Calculated properties

Formula & Space group & System & Theory & Average DOS within approximately ±0.2 eV of the Fermi level [states/eV per atom] \\
\hline
Ti₂Ni₂Al intermetallic & No. 127 & (100) slab, 10.1 Å film & HSE12s & 0.665 \\